DFT results

one-shot HSE06 on r2SCAN+rVV10 orbitals and geometries predicts that a freestanding (101)-oriented HfO<sub>2</sub> thin film 8 cation layers thick, cut from the ferroelectric orthorhombic Pca2_1 phase (P ∥ c, 1 × (O → 2 Cl) per face, 36 Å² cell) (remark: not checked against measurements) has a bulk energy of the parent phase with respect to monoclinic P21/c bulk of 71.9 meV per cation.